DFT results

[r2SCAN+SOC] cubic AlRb3H6 [Fm-3m]: calculated Eg^dir = 3.613 eV
[r2SCAN-L] orthorhombic Al5Hf [Cmmm], uniaxial strain ∥ [001]: +1%: calculated band gap Eg = 0.00 eV
[r2SCAN meta-GGA] Zn3Al2S5Se [R3], -1% biaxial strain in the (0001) plane: strain energy = 1.410 meV atom⁻¹, mean in-plane stress σ∥ (positive = tensile) = -1.082 GPa
[rVV10] monoclinic ordered TiS0.5Se1.5 [Pm], uniaxial strain ∥ [100]: +1.5%: maximum distance from Se to its first-shell neighbors = 2.605 Å, mean transverse strain ε_trans = -0.149 %
[r2SCAN meta-GGA] monoclinic HgAg2GeTe2S2 [C2] (remark: doubtful: the gap is so narrow that the bands may be inverted): average electron effective mass = 0.07 m₀
[DFT-LDA] AlB2-type MgB2 [P6/mmm]: average DOS within approximately ±0.2 eV of the Fermi level = 0.235 states/eV per atom, average electron speed at the Fermi level = 8.316 10⁵ m/s
[r2SCAN meta-GGA] hexagonal ZnPbSSe [P6_3mc]: average electron effective mass = 0.99 m₀
[HSE06 hybrid DFT] rhombohedral FeLu2KO6 [R-3]: enthalpy of formation = -2.29 eV atom⁻¹
[BEEF-vdW] cubic Co3TiB [Pm-3m] (remark: doubtful: the average over energy may be far from the value at the Fermi level itself, and can even change the other way): average DOS within approximately ±0.2 eV of the Fermi level = 0.326 states/eV per atom
[rVV10] Ge2BiNbO6 [R3]: average electron effective mass = 3.11 m₀
[r2SCAN meta-GGA] ScCo3B2 [P6/mmm]: ρλ along the c-axis = 4.633 10⁻¹⁶ Ω m²
[DFT (PBEsol)] rhombohedral SnSc2As [R-3m]: average DOS within approximately ±0.2 eV of the Fermi level = 0.371 states/eV per atom, average electron speed at the Fermi level = 5.073 10⁵ m/s, VRH shear modulus G = 37.78 GPa, E_Hill = 97.42 GPa, elastic modulus C11 = 122.0 GPa, elastic modulus C12 = 43.74 GPa
[rigid-ion Morse (force field)] tetragonal Ni2BaGe2O7 [I4/mmm] (remark: not the ground state): VRH shear modulus G = 94.20 GPa, E_Hill = 243.5 GPa, elastic modulus C11 = 270.2 GPa, elastic modulus C12 = 179.6 GPa, elastic modulus C13 = 146.2 GPa, elastic modulus C33 = 276.6 GPa
[DFT (PBEsol)] cubic RhRuTi2 [Fm-3m]: average DOS within approximately ±0.2 eV of the Fermi level = 0.913 states/eV per atom, average electron speed at the Fermi level = 3.294 10⁵ m/s, directionally averaged bare plasma frequency = 4.640 eV, bulk resistivity × MFP, directional mean = 8.957 10⁻¹⁶ Ω m²
[G0W0+BSE] trigonal GaCdInF6 [P312]: 589 nm refractive index with excitonic contributions included = 1.612
[HSE06 hybrid DFT] trigonal Zr2HfC3 [P3m1], under biaxial strain of -1.6% in the (0001) plane: unit-cell parameter a = 3.520 Å, c = 8.892 Å, mass density = 6.909 g/cm³, mean nearest-neighbour (NN) spacing = 2.173 Å, smallest first-neighbour distance of carbon = 2.168 Å, maximum distance from C to its first-shell neighbors = 2.202 Å